Computed values

crystal  case  functional  remark  result
SiGe(110)/ScPt interface  -  r²SCAN  -  interface energy 0.44 J/m²
P_Si at the NiSi(001)/Si(001) interface  1.12×10¹⁴ per cm²  HSE06  an idealized interface; the same calculation in r2SCAN failed its lab check  shift of the electron barrier (doped less clean) -0.17 eV
Si(100)/Ni$_{2}$Si interface, with Sc segregated at the interface  -  r²SCAN  -  interface energy 0.60 J/m²
P4/mmm TiAl(101) on Pm-3m LuMg(110)  -  r2SCAN+rVV10  -  work of separation 2.66 J/m²; shortest distance across 2.68 Å; contact potential 0.50 eV